Calculated properties

compound & space group & case & expt. & functional & result \\
\hline
CsAgF3 & I4/mcm, tetragonal & neutral v_Ag, relative to the pure elements, supercell of 30 atoms & - & r2SCAN & formation energy 2.0 eV \\
alpha-AlPO4 & - & - & formation enthalpy -1734 kJ/mol (hexagonal, 298.15 K) & SevenNet-0 (machine-learned potential) & formation energy -2.7 eV/atom \\